When a (110) slab of tetragonal AcSi$_2$ (space group No. 141) is calculated with r²SCAN+rVV10, the γ$_{surf}$ is 0.99 J m-2.

When trigonal Ti$_4$In$_2$C$_3$ (space group No. 164) is calculated with r2SCAN, the E$_{form}$ is -0.77 eV per atom.

When orthorhombic LuRuAl (space group No. 63) is calculated with r2SCAN, the E$_{form}$ is -0.63 eV per atom.

When orthorhombic La$_{15}$MoO$_{16}$Se$_4$S$_8$ (space group No. 25) is calculated with r²SCANh, the E$_{form}$ is -3.03 eV per atom.